hydroxylated (0001) surface of α-Al₂O₃ with a bridging OH density of 15.3 nm⁻², lateral cell area of 1.37 nm² by r2SCAN+rVV10 -> valence band maximum of the slab relative to vacuum -5.57 eV, lowest empty electronic level of the slab, measured from vacuum -0.57 eV